{"compound": "β-ZrF4(100) with one added ZrF4 unit", "system": "reaction Zr* + 4 F* + 4 HBr(g) → ZrBr4(g) + 4 HF(g) at the added Zr atom (originally bonded to 6 F), 1.54 nm² cell", "method": "RPBE//r2SCAN+rVV10", "remark": "r2SCAN+rVV10 missed its lab check on which materials etch", "overall reaction energy per atom removed [eV]": 0.73}
{"compound": "fluorinated (1̄11)-oriented slab of monoclinic ZrO₂ with 18.0 × 10¹⁴ fluorine atoms per cm²", "system": "reaction Zr* + 4 F* + 3 HBr(g) → Zr vacancy + ZrFBr3(g) + 3 HF(g) at a top Zr atom (originally bonded to 6 F; already out on the surface, 6.4 Å from its lattice site), reconstructed surface, 1.33 nm² cell", "method": "HSE06-D3(BJ)//r2SCAN+rVV10", "remark": "r2SCAN+rVV10 missed its lab check on which materials etch; the surface has many rebuilt forms, and lower ones may exist; the surface is metastable, as it has a lower form", "overall reaction energy per atom removed [eV]": 2.79}